pristine TiN(100), reaction Mo(PhEt)2 → C16H19Mo* + H* (by C-H scission, on the surface's metal atoms; Mo(PhEt)2 = bis(ethylbenzene)molybdenum) at a full inhibitor layer of pyridine (bound by pyridine → C5H4N* + ½ H2; 4.5 per nm²), slab cell with a surface area of 1.78 nm² / r2SCAN+rVV10 (remark: its electronic state is in doubt; other bonds change too; the inhibitors move aside, over an unknown barrier) / reacting C-H distance at the transition state: 1.80 Å / reacting H-Ti distance at the transition state: 2.64 Å / reacting C-Ti distance at the transition state: 2.68 Å